1. Ga5AlSb6 [P1], substitutional indium on the gallium site (InGa) (site 5 of 5), 1/10 substitution: PBE substitutional energy 0.2 eV
2. ThB12 [Fm-3m], (001) surface, 3.8 Å film: r²SCAN nearest-neighbor distance averaged over all atoms 1.724 Å, extent of the slab's atomic coordinates along the surface normal 1.983 Å, separation of the closest pair of atoms 1.553 Å
3. L10 MnGa [P4/mmm]: PET-OMat-S (machine-learned potential) atomic volume 13 Å³/atom
4. SnWS3Se [P3m1], substitutional arsenic on the selenium site (AsSe), doped at 1 in 4, biaxially strained by -1% in the (0001) plane: PBE+D3(BJ) substitutional energy 1.3 eV
5. alpha-cristobalite silica(100), film thickness 5.0 Å: PBE+D3(BJ) IP 8.6 eV; vs experimental value: SiO2 (amorphous): ionisation energy 9.4 eV
6. Ba2ZrSnO6 [P4/mmm]: rigid-ion Morse (force field) atomic volume 14 Å³/atom
7. ordered WSe1.5Te0.5 [P21/m]: PET-MAD-S 1.6+D3(BJ) (machine-learned potential) (remark: without LO-TO splitting) maximum zone-center phonon frequency (no LO-TO splitting) 296 cm^-1
8. Ti2Nb2CN3 [I4/mmm]: PBEsol (remark: doubtful: it includes the strain energy of another functional's geometry) formation energy from the elements -1.6 eV/atom